Computed values

[r²SCAN] tetragonal B2 Ir5 Si1 Zn2 (P4/mbm, #127): V/N = 12 Å^3/atom
[r²SCAN] MnCo (Cmmm): V/N = 12 Å^3/atom